Calculated properties

At the WC level, Ba2SrScO6 (Fm-3m) (at a pressure of 8 GPa) shows a D(E) averaged from about 0.2 eV below to about 0.2 eV above EF of 1.346 states/eV per atom. According to WC, B20 PtAl (P213) (-2.4% strain along the [001] axis, no transverse cell relaxation) has a D(E) averaged from about 0.2 eV below to about 0.2 eV above EF of 0.195 states/eV per atom. According to DFT (PBEsol), Mg2NiGaO6 (R3) (fixed Mg2PtGaO6 cell) (remark: doubtful: the average over energy may be far from the value at the Fermi level itself, and can even change the other way) has a D(E) averaged from about 0.2 eV below to about 0.2 eV above EF of 0.617 states/eV per atom and a degree of spin polarisation around EF of -74.81 %. At the HSE06 hybrid DFT level, Y2Co4Si3P (P4mm) (spins alternating (100) planes) (remark: doubtful: a missing or small moment may come from starting with too little spin, or none) shows a D(E) averaged from about 0.2 eV below to about 0.2 eV above EF of 0.237 states/eV per atom and a max. atomic spin moment ms of 0.004 μ_B. At the SOGGA level, LaZnSi2 (P21/m) shows a D(E) averaged from about 0.2 eV below to about 0.2 eV above EF of 0.357 states/eV per atom. At the HSE03 level, Ti6Y2N (P-3m1) (remark: doubtful: the average over energy may be far from the value at the Fermi level itself, and can even change the other way) shows a D(E) averaged from about 0.2 eV below to about 0.2 eV above EF of 0.758 states/eV per atom. According to r2SCAN meta-GGA, Ni3Ag (Pmm2) has a D(E) averaged from about 0.2 eV below to about 0.2 eV above EF of 0.962 states/eV per atom, an average vF of 2.675 10⁵ m/s, a degree of spin polarisation around EF of -69.10 % and a max. atomic spin moment ms of 0.761 μ_B. According to HSE06 hybrid DFT, Eu2MgZnAl6 (C222) (-1.5% equibiaxial strain in (100)) has a D(E) averaged from about 0.2 eV below to about 0.2 eV above EF of 0.238 states/eV per atom, a degree of spin polarisation around EF of -0.10 %, a max. atomic spin moment ms of 6.976 μ_B, an elastic strain energy of 4.200 meV atom⁻¹ and a mean in-plane stress (negative in compression) of -2.058 GPa. According to HSE06 hybrid DFT, LaCoSn6 (P4/mmm) (at 1 GPa) has a D(E) averaged from about 0.2 eV below to about 0.2 eV above EF of 0.559 states/eV per atom. At the revTPSS level, Ru3Ga (Pm-3m) shows a D(E) averaged from about 0.2 eV below to about 0.2 eV above EF of 1.464 states/eV per atom and an average vF of 2.764 10⁵ m/s. At the r²SCAN+D3(BJ) level, VWS3Se (R3m) (on the lattice of NbWS3Se) shows a D(E) averaged from about 0.2 eV below to about 0.2 eV above EF of 0.182 states/eV per atom, a degree of spin polarisation around EF of -48.47 % and a max. atomic spin moment ms of 1.055 μ_B. According to optPBE-vdW, Lu2ZnGe2 (Immm) (fixed Lu2ZnSi2 cell) has a D(E) averaged from about 0.2 eV below to about 0.2 eV above EF of 0.617 states/eV per atom. According to HSE06 hybrid DFT, RuCoCuAl (P4mm) (under +2.25% shear between [001] and [110]) (remark: doubtful: the run may have ended in a false, metastable or unconverged electronic or spin state) has a D(E) averaged from about 0.2 eV below to about 0.2 eV above EF of 0.354 states/eV per atom, a degree of spin polarisation around EF of -44.48 % and a max. atomic spin moment ms of 1.767 μ_B. According to DFT (PBEsol), Ba2CuOsO6 (I4/m) (-3% biaxial strain in the (001) plane) has a D(E) averaged from about 0.2 eV below to about 0.2 eV above EF of 0.589 states/eV per atom, a degree of spin polarisation around EF of 59.64 %, a max. atomic spin moment ms of 0.518 μ_B and a mean in-plane stress (negative in compression) of -3.552 GPa. According to WC, Sc2C (P-3m1) (-0.75% biaxial strain in the (0001) plane) has a D(E) averaged from about 0.2 eV below to about 0.2 eV above EF of 0.893 states/eV per atom and an average vF of 2.102 10⁵ m/s. According to sX-LDA, HfZr2STe5 (Cm) has a D(E) averaged from about 0.2 eV below to about 0.2 eV above EF of 0.170 states/eV per atom.